DFT results

At the HSE06 hybrid DFT level, an O dangling bond (backed by one Ge) with added H near the interface of GeO2 on Ge(001) (model 2) (4.3 Å from interface 2 on the amorphous GeO<sub>2</sub> side) (remark: one site in one model; a lower structure may be missing; not checked against measurements) shows a binding energy (positive if bound) relative to interstitial H 4.1 Å into the amorphous GeO2 (Fermi level at the VBM of Ge) of 1.96 eV and a binding energy (positive if bound) relative to interstitial H 4.1 Å into the amorphous GeO2 (Fermi level at mid-gap of Ge) of 1.96 eV.